Computed values

Task: estimate the DFT (PBE) result for the (110) surface of CsCl-type LiPd in Pm-3m (10.4 Å film).
Answer: work function 3.9 eV

Q: What does DFT (PBE) give for the (110) surface plane of cubic Li₂MgCd intermetallic in Fm3̄m (7.1 Å thick)?
A: The work function is 3.7 eV.

Task: estimate the PBE0@PBE result for rhombohedral gallium indium oxide GaInO₃ in R3c.
Answer: calculated band gap 3.7 eV
As measured, GaInO3 (β-Ga2O3 type, C2/m) has a band gap of 3.3 eV (approximate).

Q: What does DFT-LDA give for the (11-20) surface of Zn2SeTe in R3m (4.1 Å film)?
A: The electron affinity is 3.2 eV.

Q: What does DFT (PBE) give for the (010) surface plane of beta-tungsten diphosphide (16.8 Å thick)?
A: The work function is 4.9 eV.

Task: estimate the PET-OMat-S (machine-learned potential) result for the (112̄0) surface plane of trigonal indium gallium aluminum phosphide In₂GaAlP₄ in P3m1 (8.1 Å thick).
Answer: surface energy 0.5 J/m²

Q: What does PET-OMat-S (machine-learned potential) give for orthorhombic HfTi₃Si₂Ge₂ in Fmmm?
A: The energy of formation is -0.5 eV per atom.

Task: estimate the HSE06 hybrid DFT result for a nanosheet of rhombohedral Sn₂GeSe₆ in R3̄ (2-layer).
Answer: calculated band gap 1.0 eV